Calculated properties

orthorhombic ordered In0.2Al0.8Sb (space group Imm2) by r²SCAN + SOC => Seebeck coefficient S of the undoped material at 600 K -139 μV K⁻¹
cubic Laves phase MgCu2 by optB86b-vdW => elastic stiffness c33 135 GPa, elastic stiffness c44 46.3 GPa, elastic stiffness c66 46.3 GPa; vs measured: C44 = 42.3 GPa
ζ-Fe2N-type W2C (010) on a brownmillerite Ca2Al2O5 (010) substrate by r²SCAN+rVV10 => shortest interatomic distance across the interface 2.04 Å, interfacial dipole energy 1.31 eV
rhombohedral CoPdPt2 (space group R-3m) by r²SCAN + SOC => orbital moment of Pd for c-axis magnetisation 0.039 Bohr magnetons, orbital moment of Pt for c-axis magnetisation 0.055 Bohr magnetons, Co orbital moment for magnetization along the a axis 0.042 Bohr magnetons, Pd orbital moment for magnetization along the a axis 0.011 Bohr magnetons, Pt orbital moment for magnetization along the a axis 0.087 Bohr magnetons
monoclinic ordered Ba0.5Sr1.5Ir (space group C2/m) by r²SCAN+rVV10 => η of the EFG at Ba 0.22
orthorhombic Tl2CrCl3F (space group Cmmm) by r²SCAN+U+rVV10 => highest spin moment in any atom-centred sphere 3.04 Bohr magnetons
tetragonal YFe2P2 (space group I4/mmm) by r²SCAN + SOC => orbital moment of Fe for c-axis magnetisation 0.029 Bohr magnetons, Fe orbital moment for magnetization along the a axis 0.029 Bohr magnetons
tetragonal YPt2Si2 (space group I4/mmm) by r2SCAN => V_zz(Pt) -3.74 ×10²¹ V/m², η of the EFG at Pt 0.00, V_zz(Si) 0.22 ×10²¹ V/m²
orthorhombic Sr3Cr2O7 (space group Cmce) by r²SCAN+U => V_zz(Cr) -6.35 ×10²¹ V/m², η of the EFG at Cr 0.18, absolute value of the nuclear quadrupole coupling constant of chromium 23.0 MHz, position of the highest-frequency peak in the chromium NQR spectrum 11.6 MHz
chalcopyrite copper gallium selenide, based on the r2SCAN crystal structure by G0W0@r²SCAN => computed bandgap energy 1.34 eV; vs measured: band gap = 1.67 eV (chalcopyrite)
triclinic ZnInGaSeS3 (space group P1) by r2SCAN => one-dimensional r.m.s. amplitude of vibration of zinc atoms at 298 K 0.112 Å, one-dimensional r.m.s. amplitude of vibration of indium atoms at 298 K 0.105 Å, one-dimensional r.m.s. amplitude of vibration of gallium atoms at 298 K 0.104 Å, one-dimensional r.m.s. amplitude of vibration of selenium atoms at 298 K 0.103 Å, one-dimensional r.m.s. amplitude of vibration of sulfur atoms at 298 K 0.105 Å
trigonal YFeIrO6 (space group P-31c) by r²SCAN+U => V_zz(Ir) 1.91 ×10²¹ V/m², η of the EFG at Ir 0.00